Calculated properties

Ga4PAs2Sb [Amm2], neutral As-on-P antisite, 32-atom cell, from the pure elements by r2SCAN => defect formation energy -0.02 eV
NiAu2Sb6 [P-31m], neutral Au vacancy, 27-atom cell, from the pure elements by r2SCAN => defect formation energy 0.85 eV
MnNiSe4 [C2/m] by HSE06 (remark: doubtful) => net moment 0.43 μB per atom
Sc4GeAs2Se [P2/m] by PBEsol => density of states within about 0.4 eV of the Fermi level 0.237 states/eV per atom, shear modulus (Hill average) 50.82 GPa, Young's modulus (Hill average) 128.0 GPa, Poisson's ratio (Hill average) 0.260
K2TiBr4I2 [C2/m] by rev-vdW-DF2 (remark: doubtful) => hole mass (harmonic mean over directions) 1.584 m_e
Ga2Al3Sb2P3 [Cm] by r2SCAN => mean electron mass 0.38 electron masses
cubic CaSiO3 perovskite [Pm-3m] by LDA => longitudinal speed of sound in a polycrystal 10.53 km/s, transverse speed of sound in a polycrystal 6.332 km/s, elastic Debye temperature 1008 K [experiment: CaSiO3 (wollastonite, P-1): longitudinal speed of sound 7.48 km/s, transverse speed of sound 4.26 km/s, Debye temperature 594 K (from elastic constants)]
In2PSb [C2] by r2SCAN => energy of formation -0.28 eV per atom